Computed values

Formula	Symmetry	Case	Theory	Remark	Result
HfTiO4	P21	(001) surface, 15.1 Å film	PBEsol+U	doubtful: it includes the strain energy of another functional's geometry	surface energy 2.57 J m-2
Sn$_{2}$GeSb$_{6}$Se$_{6}$Te$_{6}$	-	two-dimensional crystal	PBE	doubtful	ionization potential 5.09 eV
(110) CsCl-type SiCo surface	-	film thickness 17.7 Å	WC	doubtful: it includes the strain energy of another functional's geometry	surface energy 1.16 J m-2
selenium monosulfide (SeS)	P2, #3	-	PBE+D3(BJ)	doubtful: the cell and its end members may not have kept one structure	ΔE$_{mix}$ vs. P3121 Se and P3121 S 42.69 meV/atom
cadmium chloride (CdCl$_{2}$)	R$\bar{3}$m, #166	two-dimensional crystal, 1 layer thick	PET-MAD-S 1.6+D3(BJ) (machine-learned potential)	-	cleavage energy E$_{cl}$ 0.22 J m-2
Hf$_{2}$Zr$_{2}$NbN$_{5}$	R3m, #160	Ti$_{\mathrm{Zr}}$ center (site 2 of 2), doped with 16.7% titanium	PBE	-	cell parameter a 3.202 Å; unit-cell edge length c 39.08 Å; mean dopant-site bond length (CN = 6) 2.241 Å; relative change in mean atomic volume -1.255 %
GaAlPSb	R3m, #160	-	rSCAN	doubtful: it includes the strain energy of another functional's geometry	heat of formation -0.33 eV/atom
B2CTe	P3m1	sheet, 1 layer	rev-vdW-DF2	doubtful	vacuum work function 3.21 eV